DFT results

With rev-vdW-DF2, we obtain for surface decomposition of CH₃CCH* to CH₂CCH* + H* on the Al termination of RuAl(100) (remark: this method missed its lab check; the program warned about an electronic state) an activation barrier from the adsorbed reactant of 1.47 eV.

With r2SCAN, we obtain for an O atom (neighbours Ga at 1.84 Å (which has 4 O), Ga at 1.90 Å (5 O), Ga at 1.94 Å (3 O); 2.7 Å from the defect) at an O vacancy (charge +1; the missing O was bonded to 3 Ga; nearest metals Ga at 1.9 Å, Ga at 2.2 Å, Ga at 2.6 Å, Ga at 2.7 Å and Ga at 2.9 Å) in amorphous Ga₂O₃ (remark: a learned potential made the glass; this form is never the stable one in HSE06) a net s spin on the atom (in its PAW sphere) of 0.014 electrons and a net p spin on the atom (in its PAW sphere) of 0.048 electrons.